Relaxed structures from a DFT study of a Ge dangling bond (backed by three Ge) near the interface of GeO2 on Ge(110)

They can include metastable forms and reference structures, such as a clean host or a free molecule. Learned potentials proposed many of the starting structures, and made any amorphous part.

A periodic cell (Ge127H3O71, net moment 1 μB), relaxed in HSE06:
201
Lattice="11.3532 0 0 0 12.0419 0 -0.2367 0.3268 27.2834" pbc="T T T"
Ge 2.768 2.105 0.693
Ge 8.487 10.124 0.727
Ge 8.476 6.14 0.751
Ge 2.606 6.175 0.765
Ge 2.656 10.075 0.81
Ge 1.328 0.129 0.856
Ge 7.114 0.116 0.89
Ge 7.252 4.001 0.885
Ge 1.32 4.076 0.877
Ge 8.647 1.975 0.981
Ge 1.176 8.147 1.045
Ge 7.087 8.141 1.025
Ge 4.257 2.117 2.695
Ge 4.229 6.113 2.71
Ge 5.6 0.062 2.818
Ge 5.706 4.108 2.811
Ge 9.878 6.109 2.826
Ge 4.165 10.107 2.811
Ge 9.817 10.147 2.829
Ge -0.006 0.045 2.921
Ge -0.01 4.129 2.933
Ge 10.002 2.089 2.97
Ge 5.629 8.127 2.979
Ge 11.223 8.147 3.055
Ge 2.828 2.101 4.749
Ge 7.022 0.091 4.831
Ge 2.845 6.109 4.792
Ge 1.425 0.073 4.888
Ge 8.461 2.095 4.87
Ge 1.424 4.115 4.893
Ge 7.041 4.105 4.868
Ge 8.462 6.104 4.851
Ge 1.4 8.102 4.939
Ge 2.816 10.105 4.864
Ge 8.444 10.141 4.866
Ge 7.05 8.116 4.961
Ge 5.628 0.098 6.841
Ge 4.207 2.101 6.801
Ge 4.231 6.113 6.839
Ge 9.899 10.121 6.85
Ge -0.034 0.091 6.864
Ge 9.899 2.098 6.859
Ge -0.029 4.107 6.876
Ge 5.637 4.102 6.869
Ge 9.894 6.105 6.865
Ge -0.04 8.108 6.91
Ge 4.234 10.113 6.864
Ge 5.649 8.111 6.965
Ge 2.778 2.099 8.811
Ge 2.805 6.114 8.848
Ge 2.787 10.116 8.848
Ge 7.078 12.134 8.817
Ge 8.493 2.102 8.86
Ge 1.375 4.12 8.886
Ge 7.071 4.102 8.862
Ge 8.497 6.106 8.901
Ge 1.373 8.102 8.901
Ge 8.483 10.115 8.861
Ge 1.369 12.127 8.872
Ge 7.072 8.101 8.965
Ge 4.218 2.093 10.794
Ge 5.629 4.1 10.838
Ge 4.245 10.104 10.813
Ge 5.634 12.125 10.783
Ge 9.917 2.13 10.855
Ge -0.032 4.134 10.905
Ge 4.215 6.098 10.869
Ge -0.021 8.113 10.916
Ge 9.902 10.099 10.857
Ge -0.057 12.126 10.874
Ge 9.865 6.121 10.96
Ge 5.645 8.101 10.985
Ge 7.163 12.129 12.68
Ge 2.789 2.068 12.785
Ge 8.463 2.134 12.813
Ge 2.91 10.146 12.839
Ge 1.416 12.085 12.828
Ge 1.37 4.076 12.921
Ge 6.947 4.1 12.893
Ge 2.803 6.098 12.886
Ge 1.46 8.14 12.884
Ge 8.497 10.079 12.855
Ge 8.38 6.109 12.973
Ge 6.989 8.147 13.084
Ge 5.875 0.256 14.688
Ge 9.855 1.942 14.811
Ge 4.203 2.029 14.773
Ge -0.031 8.066 14.821
Ge 9.903 10.04 14.842
Ge 4.362 10.376 14.838
Ge -0.049 12.017 14.783
Ge 11.198 3.999 14.88
Ge 5.446 4.138 14.883
Ge 9.906 6.077 14.909
Ge 4.144 6.237 14.958
Ge 5.517 8.256 15.178
O 7.033 0.348 16.074
O 3.116 1.625 16.123
O 6.727 3.957 16.101
H 9.014 10.032 16.087
O 3.14 10.7 16.07
O 3.01 6.222 16.326
O 0.792 11.982 16.344
O 0.83 4.046 16.361
O 0.81 8.114 16.385
O 9.084 6.341 16.473
Ge 8.459 1.221 16.68
Ge 2.478 12.161 16.738
O 6.136 8.177 16.852
H 6.333 11.434 17.209
Ge 2.028 7.288 17.288
O 5.628 10.897 17.622
O 11.108 1.922 17.78
Ge 6.897 3.695 17.812
O 9.218 12.06 17.751
O 7.986 2.359 17.926
Ge 0.235 3.571 17.93
Ge 9.137 5.816 18.132
O 2.919 8.542 18.084
Ge 6.104 9.337 18.188
O 2.73 0.233 18.446
O 10.249 4.535 18.447
O 7.561 5.141 18.506
O 1.298 6.315 18.533
O 5.413 3.211 18.587
Ge 10.414 0.701 18.826
O 7.722 9.278 18.841
O 1.514 3.608 19.095
O 9.478 7.123 19.241
O 0.158 11.511 19.38
O 3.802 5.278 19.479
Ge 2.065 5.17 19.612
O 5.088 9.05 19.575
Ge 3.378 8.876 19.732
Ge 1.835 11.711 19.826
Ge 4.78 3.945 20.034
Ge 8.265 8.116 20.012
O 9.888 1.599 20.206
O 6.938 7.079 20.438
O 2.479 10.206 20.389
O 3.128 7.624 20.904
O 3.672 3.049 21.011
O 6.154 4.362 21.008
O 1.945 0.821 21.123
O 1.471 5.45 21.218
O 7.507 0.713 21.338
O 8.761 8.954 21.465
O 4.667 0.48 21.642
Ge 6.679 5.882 21.645
Ge 8.989 1.56 21.669
Ge 3.332 1.571 21.85
Ge 1.956 6.935 21.977
O 8.692 3.202 22.086
O 0.56 7.954 22.188
O 6.275 10.373 22.185
Ge 6.216 12.118 22.312
O 5.34 6.492 22.592
O 8.077 5.708 22.686
Ge 7.697 9.518 22.746
O 9.972 0.961 22.971
O 0.002 10.565 23.091
O 2.892 1.873 23.509
Ge 8.625 4.239 23.464
O 2.643 6.49 23.517
Ge 0.242 8.931 23.587
O 8.516 10.729 23.658
O 7.204 8.254 23.813
Ge 10.055 11.494 23.797
O 6.358 0.734 23.923
Ge 5.739 7.347 24.042
O 10.191 4.48 24.193
O 4.555 3.897 24.375
O 10.15 8.377 24.432
O 7.43 3.733 24.636
O 4.447 8.401 24.588
O 1.574 8.758 24.728
Ge 3.06 3.077 24.762
O 1.735 4.222 24.796
Ge 2.035 7.075 25.03
H 3.973 12.278 25.031
O 0.187 2.095 25.185
Ge 5.952 4.447 25.249
Ge 0.067 3.846 25.252
O 6.115 6.177 25.265
Ge 5.45 12.186 25.309
O 0.45 6.409 25.501
O 10.342 11.639 25.501
O 5.973 10.524 25.589
Ge 10.447 7.469 25.898
Ge 4.763 9.35 26.03
O 3.227 2.309 26.328
Ge 10.824 1.032 26.39
O 3.071 6.761 26.393
O 9.089 6.553 26.453
O 3.386 10.252 26.598
O 5.955 0.983 26.747
O 9.359 1.91 26.811
O 5.765 4.057 26.926
O -0.22 4.232 26.942
O 5.44 8.301 27.219
O 10.927 8.569 27.166

A periodic cell (Ge127H3O71, charge -1), relaxed in HSE06:
201
Lattice="11.3532 0 0 0 12.0419 0 -0.2367 0.3268 27.2834" pbc="T T T"
Ge 8.7 10.094 0.369
Ge 2.764 2.1 0.718
Ge 2.621 6.172 0.791
Ge 8.429 6.172 0.768
Ge 2.668 10.078 0.83
Ge 1.323 0.125 0.873
Ge 7.28 3.977 0.893
Ge 1.326 4.077 0.908
Ge 7.154 11.992 0.89
Ge 8.607 1.894 0.985
Ge 7.136 8.268 1.019
Ge 1.196 8.142 1.076
Ge 4.269 2.104 2.707
Ge 4.256 6.117 2.718
Ge 9.726 10.136 2.715
Ge 5.628 0.065 2.801
Ge 5.715 4.099 2.808
Ge 9.87 6.109 2.821
Ge 4.186 10.112 2.826
Ge 11.324 4.123 2.945
Ge 11.31 12.045 2.922
Ge 9.996 2.072 2.954
Ge 5.659 8.129 2.953
Ge 11.186 8.173 3.052
Ge 2.818 2.093 4.744
Ge 7.02 0.077 4.831
Ge 2.837 6.11 4.782
Ge 8.457 6.107 4.849
Ge 8.463 10.137 4.826
Ge 1.412 0.064 4.874
Ge 8.46 2.082 4.862
Ge 1.422 4.112 4.893
Ge 7.046 4.099 4.867
Ge 1.385 8.104 4.923
Ge 2.809 10.101 4.859
Ge 7.05 8.123 4.957
Ge 5.626 0.095 6.837
Ge 4.201 2.095 6.796
Ge 4.226 6.114 6.831
Ge 9.889 10.118 6.83
Ge -0.038 0.085 6.858
Ge 9.896 2.093 6.851
Ge -0.035 4.106 6.873
Ge 5.63 4.099 6.86
Ge 9.889 6.104 6.862
Ge -0.045 8.108 6.902
Ge 4.229 10.111 6.859
Ge 5.648 8.109 6.957
Ge 2.773 2.098 8.807
Ge 2.802 6.114 8.842
Ge 2.783 10.114 8.843
Ge 8.48 10.112 8.848
Ge 7.072 12.13 8.813
Ge 8.488 2.099 8.852
Ge 1.371 4.119 8.883
Ge 7.064 4.1 8.856
Ge 8.491 6.105 8.898
Ge 1.368 8.101 8.894
Ge 1.363 12.125 8.866
Ge 7.066 8.1 8.962
Ge 4.213 2.093 10.791
Ge 9.911 2.13 10.848
Ge 5.625 4.099 10.834
Ge 4.24 10.103 10.81
Ge 9.895 10.098 10.849
Ge 5.63 12.124 10.781
Ge -0.036 4.135 10.901
Ge 4.21 6.098 10.865
Ge -0.026 8.113 10.911
Ge -0.062 12.126 10.869
Ge 9.858 6.121 10.957
Ge 5.642 8.101 10.983
Ge 7.159 12.129 12.678
Ge 2.786 2.07 12.784
Ge 8.46 2.135 12.807
Ge 2.903 10.147 12.834
Ge 1.411 12.087 12.824
Ge 1.365 4.077 12.917
Ge 6.942 4.1 12.89
Ge 2.8 6.099 12.884
Ge 1.453 8.139 12.88
Ge 8.495 10.079 12.851
Ge 8.373 6.111 12.971
Ge 6.984 8.15 13.083
Ge 5.87 0.256 14.685
Ge 9.856 1.941 14.802
Ge 4.199 2.03 14.773
Ge -0.035 8.063 14.818
Ge 9.901 10.039 14.839
Ge 4.353 10.378 14.83
Ge -0.047 12.014 14.781
Ge 11.193 4.003 14.873
Ge 5.441 4.141 14.88
Ge 9.897 6.077 14.907
Ge 4.141 6.242 14.956
Ge 5.515 8.263 15.177
O 7.028 0.343 16.075
O 3.116 1.626 16.129
O 6.719 3.971 16.105
H 9.016 10.031 16.087
O 3.149 10.702 16.082
O 3.019 6.227 16.336
O 0.792 11.977 16.345
O 0.827 4.059 16.355
O 0.801 8.102 16.388
O 9.085 6.341 16.479
Ge 8.46 1.217 16.667
Ge 2.477 12.162 16.742
O 6.13 8.198 16.855
H 6.327 11.444 17.221
Ge 2.026 7.287 17.291
O 5.63 10.92 17.662
O 9.225 12.062 17.741
O 11.114 1.929 17.77
Ge 6.902 3.695 17.811
O 7.993 2.361 17.91
Ge 0.24 3.579 17.924
Ge 9.141 5.82 18.139
O 2.901 8.551 18.09
Ge 6.098 9.348 18.2
O 2.724 0.236 18.451
O 10.26 4.545 18.457
O 7.569 5.137 18.513
O 1.307 6.31 18.539
O 5.429 3.204 18.6
Ge 10.413 0.715 18.819
O 7.715 9.281 18.853
O 1.527 3.604 19.08
O 9.476 7.132 19.245
O 0.154 11.531 19.393
O 3.817 5.273 19.474
Ge 2.08 5.162 19.611
O 5.077 9.043 19.579
Ge 3.366 8.874 19.738
Ge 1.834 11.72 19.836
Ge 4.792 3.943 20.043
Ge 8.26 8.119 20.024
O 9.858 1.63 20.175
O 6.939 7.07 20.435
O 2.472 10.21 20.394
O 3.109 7.616 20.9
O 3.675 3.048 21.007
O 6.159 4.364 21.024
O 1.953 0.827 21.133
O 1.491 5.424 21.22
O 7.505 0.742 21.356
O 8.756 8.957 21.475
O 4.673 0.492 21.666
Ge 8.999 1.575 21.664
Ge 6.683 5.888 21.66
Ge 3.336 1.58 21.869
Ge 1.955 6.913 21.988
O 8.721 3.215 22.097
O 0.54 7.903 22.192
O 6.29 10.395 22.196
Ge 6.225 12.139 22.344
O 5.346 6.508 22.598
O 8.087 5.716 22.688
Ge 7.706 9.535 22.766
O 10.028 0.949 22.911
O 0.002 10.519 23.035
O 2.88 1.894 23.517
Ge 8.635 4.25 23.478
O 2.656 6.478 23.52
Ge 0.233 8.899 23.584
O 8.542 10.753 23.655
O 7.206 8.264 23.82
Ge 10.102 11.494 23.762
O 6.361 0.759 23.95
Ge 5.742 7.353 24.058
O 10.195 4.502 24.205
O 4.561 3.895 24.386
O 10.144 8.367 24.442
O 7.43 3.732 24.629
O 4.441 8.388 24.603
O 1.58 8.739 24.706
Ge 3.062 3.086 24.785
O 1.749 4.245 24.812
Ge 2.035 7.057 25.035
H 3.971 12.311 25.033
O 0.19 2.136 25.194
Ge 0.076 3.886 25.276
Ge 5.959 4.444 25.264
O 6.132 6.174 25.264
Ge 5.442 12.198 25.335
O 10.461 11.658 25.441
O 0.44 6.391 25.471
O 5.951 10.521 25.532
Ge 10.446 7.456 25.912
Ge 4.762 9.353 26.04
O 3.223 2.315 26.345
Ge 10.842 1.046 26.388
O 3.064 6.751 26.402
O 9.092 6.551 26.48
O 3.382 10.254 26.601
O 5.941 0.937 26.798
O 9.358 1.886 26.811
O 5.776 4.052 26.935
O -0.214 4.255 26.965
O 10.991 8.553 27.148
O 5.46 8.327 27.232

A periodic cell (Ge254H7O142, charge +1), relaxed in HSE06:
403
Lattice="11.3532 12.0419 0 -11.3532 12.0419 0 -0.2367 0.3268 27.2834" pbc="T T T"
Ge -2.875 6.159 0.741
Ge 2.771 14.15 0.685
Ge -8.583 14.152 0.688
Ge -2.841 18.118 0.739
Ge 2.61 6.173 0.752
Ge -8.7 10.081 0.806
Ge -2.953 10.122 0.795
Ge 2.643 10.076 0.794
Ge -10.026 12.179 0.844
Ge 1.329 12.179 0.842
Ge 2.599 18.221 0.76
Ge 1.319 4.077 0.867
Ge -4.273 12.162 0.914
Ge 7.089 12.266 0.892
Ge -4.107 16.005 0.869
Ge 1.319 16.121 0.874
Ge 7.235 16.084 0.876
Ge 7.046 8.024 1.021
Ge -4.305 8.125 1.041
Ge 1.18 8.139 1.041
Ge -2.699 13.986 0.965
Ge 8.669 14.087 0.973
Ge 1.166 20.199 1.028
Ge 8.246 10.126 1.084
Ge 4.225 6.095 2.702
Ge -7.108 14.161 2.699
Ge 4.258 14.171 2.688
Ge 4.213 18.162 2.715
Ge -1.484 6.113 2.823
Ge -7.195 10.107 2.811
Ge -1.542 10.145 2.833
Ge 4.145 10.106 2.8
Ge -5.77 12.113 2.828
Ge -5.642 16.141 2.808
Ge 5.702 16.163 2.813
Ge -1.473 18.141 2.835
Ge 0.008 0.079 2.917
Ge -0.007 4.142 2.928
Ge -0.009 12.086 2.907
Ge 5.586 12.095 2.853
Ge -0.005 16.16 2.933
Ge -1.479 22.188 2.912
Ge -1.356 2.103 2.982
Ge -5.733 8.12 2.991
Ge -0.132 8.147 3.045
Ge 5.603 8.129 3.01
Ge -1.357 14.127 2.962
Ge -0.109 20.16 3.056
Ge 2.843 6.113 4.794
Ge -4.341 12.133 4.835
Ge 2.829 14.138 4.75
Ge -8.528 14.152 4.753
Ge 2.843 18.147 4.801
Ge 1.419 4.12 4.894
Ge -2.894 6.11 4.854
Ge 1.392 8.103 4.936
Ge -8.54 10.108 4.864
Ge -2.91 10.142 4.861
Ge 2.807 10.106 4.868
Ge 8.419 10.139 4.912
Ge -9.928 12.121 4.895
Ge 1.416 12.117 4.879
Ge 7.021 12.146 4.851
Ge -2.894 14.129 4.867
Ge 8.457 14.15 4.88
Ge -4.315 16.139 4.869
Ge 1.423 16.158 4.897
Ge 7.034 16.159 4.872
Ge -2.894 18.133 4.857
Ge -4.309 8.12 4.971
Ge 7.047 8.104 4.973
Ge 1.405 20.145 4.954
Ge 4.226 6.111 6.842
Ge -1.461 10.122 6.845
Ge -5.727 12.14 6.845
Ge -7.149 14.142 6.805
Ge 4.203 14.147 6.805
Ge 4.229 18.159 6.847
Ge -1.455 2.104 6.866
Ge -0.032 4.114 6.879
Ge -1.465 6.109 6.868
Ge -0.044 8.11 6.911
Ge -7.124 10.116 6.867
Ge 4.227 10.115 6.866
Ge -11.388 12.139 6.869
Ge -0.037 12.13 6.863
Ge 5.619 12.14 6.856
Ge -1.458 14.138 6.857
Ge -5.72 16.141 6.87
Ge -0.031 16.142 6.879
Ge 5.633 16.145 6.874
Ge -1.46 18.144 6.869
Ge -0.04 20.143 6.918
Ge -1.444 22.163 6.873
Ge -5.707 8.114 6.971
Ge 5.638 8.11 6.975
Ge -4.279 12.136 8.819
Ge 7.076 12.138 8.825
Ge -8.578 14.143 8.814
Ge 2.774 14.14 8.816
Ge 1.372 4.121 8.889
Ge -2.861 6.11 8.905
Ge 2.801 6.115 8.852
Ge 1.367 8.104 8.903
Ge -8.569 10.116 8.85
Ge -2.872 10.117 8.859
Ge 2.781 10.115 8.851
Ge 8.476 10.117 8.872
Ge -9.986 12.129 8.877
Ge 1.364 12.127 8.871
Ge -2.863 14.143 8.858
Ge 8.49 14.148 8.866
Ge -4.286 16.145 8.863
Ge 7.067 16.149 8.867
Ge 1.374 16.163 8.889
Ge -2.859 18.146 8.904
Ge 2.804 18.155 8.854
Ge 1.373 20.145 8.909
Ge -4.286 8.106 8.972
Ge 7.07 8.102 8.97
Ge -7.111 10.108 10.816
Ge 4.242 10.106 10.815
Ge -5.721 12.125 10.785
Ge 5.63 12.125 10.789
Ge -7.137 14.137 10.796
Ge 4.216 14.138 10.797
Ge -5.727 16.142 10.838
Ge 5.625 16.142 10.843
Ge -1.437 2.131 10.859
Ge -0.036 4.135 10.905
Ge 4.212 6.1 10.871
Ge -0.025 8.113 10.921
Ge -1.455 10.101 10.857
Ge -0.058 12.125 10.875
Ge -1.437 14.172 10.852
Ge -0.034 16.175 10.905
Ge 4.213 18.144 10.874
Ge -0.024 20.153 10.922
Ge -1.452 22.143 10.866
Ge -0.058 24.169 10.878
Ge -1.493 6.122 10.964
Ge -5.71 8.103 10.99
Ge 5.642 8.102 10.989
Ge -1.49 18.163 10.962
Ge -4.191 12.129 12.68
Ge 7.16 12.129 12.685
Ge -8.444 10.149 12.841
Ge 2.909 10.148 12.841
Ge -9.938 12.088 12.833
Ge 1.416 12.087 12.83
Ge -8.566 14.114 12.785
Ge 2.788 14.113 12.788
Ge -2.889 14.175 12.81
Ge 8.461 14.175 12.816
Ge 1.367 4.078 12.92
Ge 2.798 6.1 12.885
Ge 1.456 8.144 12.887
Ge -2.86 10.078 12.855
Ge 8.492 10.079 12.861
Ge -4.407 16.139 12.892
Ge 1.371 16.121 12.92
Ge 6.943 16.138 12.898
Ge 2.802 18.143 12.889
Ge 1.459 20.186 12.887
Ge -2.979 6.107 12.977
Ge -2.976 18.149 12.973
Ge -4.366 8.146 13.087
Ge 6.989 8.145 13.086
Ge -5.482 12.302 14.686
Ge 5.871 12.303 14.693
Ge -1.502 1.942 14.815
Ge -0.036 8.065 14.825
Ge -1.454 10.04 14.842
Ge -6.99 10.378 14.841
Ge 4.363 10.378 14.842
Ge -0.051 12.014 14.783
Ge -1.493 13.986 14.805
Ge -7.152 14.075 14.773
Ge 4.198 14.073 14.78
Ge -0.033 20.11 14.823
Ge -1.451 22.084 14.847
Ge -0.052 24.061 14.787
Ge -0.16 3.998 14.877
Ge -1.45 6.075 14.911
Ge -0.154 16.042 14.877
Ge -5.909 16.182 14.882
Ge 5.443 16.18 14.891
Ge -1.447 18.119 14.907
Ge 4.139 6.237 14.955
Ge 4.143 18.281 14.961
Ge -5.836 8.256 15.184
Ge 5.513 8.253 15.18
H -2.346 10.031 16.085
H 9.011 10.03 16.09
O -8.219 10.7 16.065
O 3.133 10.694 16.066
O -4.323 12.397 16.07
O 7.029 12.397 16.078
O -8.241 13.667 16.118
O 3.107 13.66 16.123
O -4.627 16.01 16.098
O 6.725 16.005 16.108
O 3.003 6.217 16.32
O -10.564 11.986 16.347
O 0.786 11.97 16.345
O 3.004 18.261 16.324
O 0.822 4.049 16.359
O 0.804 8.109 16.39
O 0.831 16.099 16.358
O 0.814 20.165 16.384
O -2.269 6.331 16.477
O -2.273 18.38 16.469
Ge -8.877 12.162 16.736
Ge 2.472 12.153 16.74
Ge -2.892 13.266 16.668
Ge 8.457 13.266 16.686
O -5.209 8.177 16.854
O 6.128 8.168 16.854
H -5.019 11.437 17.201
H 6.33 11.432 17.204
Ge 2.026 7.282 17.287
Ge 2.029 19.334 17.287
O -5.725 10.895 17.607
O 5.62 10.889 17.601
O -2.13 12.063 17.736
O -0.26 1.923 17.778
O 9.211 12.059 17.756
O -0.231 13.964 17.766
Ge -4.452 15.737 17.807
Ge 6.897 15.741 17.819
Ge 0.232 3.569 17.928
O -3.355 14.408 17.912
O 7.985 14.404 17.932
Ge 0.237 15.617 17.925
Ge -2.212 5.815 18.139
O 2.921 8.536 18.08
Ge -2.216 17.856 18.128
O 2.932 20.581 18.079
Ge -5.242 9.342 18.187
Ge 6.097 9.336 18.184
O -8.618 12.276 18.443
O 2.726 12.264 18.448
O -1.104 16.577 18.445
O -1.096 4.539 18.462
O -3.787 5.141 18.517
O 1.306 6.307 18.535
O -3.791 17.183 18.507
O 1.295 18.366 18.532
O -5.927 15.237 18.586
O 5.412 15.259 18.593
O -3.625 9.29 18.845
O 7.717 9.284 18.835
Ge -0.937 12.75 18.812
Ge 10.413 12.739 18.827
O 1.524 3.593 19.079
O 1.51 15.656 19.097
O -1.872 7.129 19.24
O -1.876 19.167 19.234
O 0.149 11.518 19.387
O 0.161 23.552 19.375
O 3.815 5.265 19.466
O 3.796 17.325 19.483
Ge 2.078 5.152 19.599
O -6.258 9.061 19.574
O 5.083 9.06 19.574
Ge 2.058 17.22 19.612
Ge -7.967 8.88 19.726
Ge 3.374 8.873 19.729
Ge -9.516 11.711 19.821
Ge 1.828 11.706 19.828
Ge -3.082 8.124 20.011
Ge -6.563 15.975 20.028
Ge 4.775 15.993 20.037
Ge -3.088 20.161 20
O 9.897 13.63 20.217
O -1.479 13.668 20.173
O -4.413 7.089 20.434
O -8.874 10.204 20.384
O 2.465 10.196 20.389
O -4.418 19.128 20.432
O 3.134 7.617 20.899
O 3.138 19.672 20.902
O -7.671 15.084 21.009
O 3.669 15.093 21.013
O -5.191 16.398 21.004
O 6.144 16.414 21.017
O -9.402 12.858 21.121
O 1.944 12.858 21.125
O 1.498 5.418 21.213
O 1.462 17.51 21.217
O -3.839 12.771 21.342
O 7.504 12.757 21.339
O -2.582 8.952 21.469
O -2.59 20.997 21.455
Ge -4.676 5.894 21.641
Ge -4.673 17.924 21.631
O -6.678 12.518 21.658
O 4.662 12.522 21.656
Ge -2.351 13.615 21.65
Ge 8.987 13.604 21.672
Ge -8.016 13.607 21.848
Ge 3.326 13.615 21.849
Ge 1.968 6.909 21.966
Ge 1.958 18.994 21.971
O -2.665 3.207 22.079
O -2.642 15.252 22.091
O 0.555 7.902 22.178
O -5.058 10.382 22.197
O 6.272 10.37 22.182
O 0.573 20.028 22.187
Ge -5.123 12.126 22.32
Ge 6.215 12.114 22.308
O -6.007 6.513 22.594
O 5.339 6.487 22.582
O -3.279 5.717 22.684
Ge 7.698 9.512 22.733
O -3.279 17.76 22.68
Ge -3.634 9.527 22.753
O -1.338 13.001 22.921
O 0.016 10.533 23.019
O 9.948 13.01 22.994
O 0.009 22.634 23.13
Ge -2.731 4.244 23.455
O 2.658 6.475 23.511
O -8.465 13.91 23.507
O 2.886 13.923 23.51
Ge -2.724 16.295 23.46
O 2.638 18.542 23.514
Ge 0.246 8.91 23.554
Ge 0.25 20.99 23.592
O -2.802 10.737 23.659
O 8.511 10.714 23.662
Ge -1.251 11.492 23.741
O -4.137 8.273 23.831
O 7.203 8.254 23.809
Ge 10.036 11.5 23.815
O -4.975 12.774 23.936
O 6.366 12.754 23.93
Ge 5.739 7.345 24.027
Ge -5.603 7.364 24.043
O -1.166 4.482 24.189
O -1.164 16.558 24.198
O -1.198 8.378 24.419
O -6.797 15.933 24.365
O 4.554 15.949 24.368
O -1.2 20.423 24.426
O -6.901 8.413 24.588
O 4.454 8.409 24.576
O -3.915 15.788 24.637
O 7.428 15.783 24.631
O 1.573 8.745 24.704
O 1.566 20.8 24.75
O 1.737 4.218 24.797
Ge -8.292 15.114 24.755
Ge 3.059 15.13 24.757
O 1.744 16.289 24.813
Ge 2.032 7.063 25.013
H 3.97 12.247 25.018
H -7.369 12.27 25.017
Ge 2.035 19.116 25.029
O 0.18 2.093 25.177
Ge 0.066 3.847 25.242
O 0.186 14.171 25.165
Ge 0.068 15.92 25.25
Ge -5.403 16.492 25.236
Ge 5.951 16.501 25.238
O -5.238 6.189 25.267
Ge -5.895 12.186 25.313
Ge 5.446 12.165 25.302
O -5.249 18.224 25.261
O -0.893 11.64 25.431
O 0.449 6.396 25.488
O 10.282 11.647 25.53
O 0.45 18.453 25.519
O -5.372 10.527 25.623
O 5.982 10.517 25.643
Ge -0.901 7.466 25.88
Ge -0.908 19.518 25.889
Ge 4.753 9.342 26.026
Ge -6.597 9.358 26.033
O -8.128 14.348 26.324
O 3.226 14.353 26.32
Ge -0.538 1.042 26.386
O -2.269 6.567 26.443
O 3.069 6.765 26.381
Ge -0.502 13.077 26.353
O -2.275 18.602 26.433
O 3.071 18.805 26.394
O 3.378 10.247 26.586
O -7.977 10.263 26.591
O 5.93 13.031 26.738
H -2.309 10.411 26.838
O -5.411 13.029 26.756
O -2.004 13.882 26.795
O 9.35 13.969 26.807
O -0.222 4.225 26.936
O -5.597 16.1 26.913
O 5.764 16.1 26.915
O -0.23 16.27 26.949
O -5.95 8.3 27.234
O 5.4 8.28 27.229
O -0.41 8.552 27.155
O -0.464 20.615 27.177
